DFT results

[MACE-MPA-0 (machine-learned potential)] monoclinic ordered Cs₀.₅K₀.₅LiSnS₂ in Cm, monoclinic: lowest optical phonon at the zone centre (negative if imaginary) = 19.22 cm⁻¹